With rev-vdW-DF2, we obtain for SiH3CH3 adsorbed on Si-terminated NbSi2(10-12) precovered with 7.8 CH3O per nm² (1.53 nm² cell) (remark: the surface itself rearranges; an adsorbed state may be short-lived) a C–H bond length in the adsorbate of 1.10 Å, a C–Si bond length in the adsorbate of 1.88 Å and a longest Si-H bond length in the adsorbate of 1.50 Å.
With rev-vdW-DF2, we obtain for SiH₃CH₃ adsorbed on Cl-precovered (8.9 nm⁻²) Si-terminated Mo₃Si(110) (1.35 nm² cell) a C–H bond length in the adsorbate of 1.10 Å, a C–Si bond length in the adsorbate of 1.88 Å and a Si–H bond length in the adsorbate of 1.49 Å.
Calculations on SiH₃CH₃ adsorbed on Cl-precovered (9.5 nm⁻²) Si-terminated NiSi₂(111) (1.15 nm² cell) with rev-vdW-DF2 (remark: the surface itself rearranges) yield a C–H bond length in the adsorbate of 1.10 Å, a C–Si bond length in the adsorbate of 1.88 Å and a Si–H bond length in the adsorbate of 1.49 Å.
Calculations on MoO2(CH3C(O)CHC(CH2)O)(acac) adsorbed on Mo(111) (acac: acetylacetonate) with rev-vdW-DF2 yield a C–H bond length in the adsorbate of 1.16 Å.